Simulation summary

harmonic transition-state theory on RPBE//rev-vdW-DF2 gives the surface reaction Ru(CH₂CHCHCH₂)(ads) + O(ads) → Ru(CH₂CHCHCH)(ads) + OH(ads) on Ru(10-11) a lg(k_f/s⁻¹) at 200 °C, site-normalised, unit coverages of -1.0, a lg(k_f/s⁻¹) at 300 °C, site-normalised, unit coverages of 1.5, a lg(k_f/s⁻¹) at 400 °C, site-normalised, unit coverages of 3.2 and a lg(k_rev/s⁻¹) at 300 °C, site-normalised, unit coverages of 4.3.
harmonic transition-state theory on RPBE//rev-vdW-DF2 predicts that SiH₃* → SiH₂* + H* on Mo(321) has a decadic logarithm of the forward rate coefficient in s⁻¹ at 200 °C of 12.8, a decadic logarithm of the forward rate coefficient in s⁻¹ at 300 °C of 12.9, a decadic logarithm of the forward rate coefficient in s⁻¹ at 400 °C of 13.0 and a lg(k_rev/s⁻¹) at 300 °C, site-normalised, unit coverages of 8.0.
harmonic transition-state theory on r2SCAN+rVV10//rev-vdW-DF2 gives the surface reaction CHCHCHC(ads) + O(ads) → CCHCHC(ads) + OH(ads) on Rh(211) (remark: the same calculation in rev-vdW-DF2 missed its lab check on barriers; the slab's lower magnetic state isn't used) a lg(k_f/s⁻¹) at 200 °C, site-normalised, unit coverages of 2.0, a lg(k_f/s⁻¹) at 300 °C, site-normalised, unit coverages of 4.0, a lg(k_f/s⁻¹) at 400 °C, site-normalised, unit coverages of 5.3 and a lg(k_rev/s⁻¹) at 300 °C, site-normalised, unit coverages of 0.7.
harmonic transition-state theory on r2SCAN+rVV10//rev-vdW-DF2 predicts that SiH₂* → SiH* + H* on Ir(211) (remark: the same calculation in rev-vdW-DF2 missed its lab check on barriers; the saddle is mainly another motion than the bond's breaking) has a decadic logarithm of the forward rate coefficient in s⁻¹ at 200 °C of 12.3, a decadic logarithm of the forward rate coefficient in s⁻¹ at 300 °C of 12.4, a decadic logarithm of the forward rate coefficient in s⁻¹ at 400 °C of 12.4 and a lg(k_rev/s⁻¹) at 300 °C, site-normalised, unit coverages of -5.2.